{"compound": "hexafluoroacetylacetone (enol) adsorbed on W(110), with half a layer of O in threefold hollows (2×1)", "system": "coverage 0.88 per nm², intact", "method": "r2SCAN+rVV10", "shortest O-W bond length between adsorbate and surface [Å]": 2.12, "shortest C-W bond length between adsorbate and surface [Å]": 2.38, "largest Δd(C-O) on adsorption [Å]": 0.179, "largest change in C–C bond distance upon adsorption [Å]": 0.118, "largest Δd(O-H) on adsorption [Å]": -0.029}